DFT results

r²SCAN run on Nb (Im-3m, No. 229), isolated [110] wire in vacuum, 0.63 nm in diameter,, 8 atoms per unit cell, T = 300 K, transport along the wire axis (remark: not checked against measurements; very sensitive to the Fermi level) finished: Sharvin conductance = 2.84 G₀, area-normalized ballistic conductance = 0.705 ×10¹⁵ S/m², conductance per unit cross section relative to bulk in the ballistic limit = 0.382, bulk-normalized conductivity (CRTA, same τ as bulk) = 0.250
r²SCAN run on AlIr (Pm-3m, No. 221), isolated [111] wire in vacuum, 0.44 nm in diameter,, 6-atom Al3Ir3 repeat unit, axial transport at 300 K (remark: not checked against measurements; magnetic here, unlike the bulk, perhaps spuriously) finished: Sharvin conductance = 2.03 G₀, area-normalized ballistic conductance = 1.01 ×10¹⁵ S/m², conductance per unit cross section relative to bulk in the ballistic limit = 3.29, bulk-normalized conductivity (CRTA, same τ as bulk) = 2.46, majority-spin fraction of the ballistic conductance = 49 %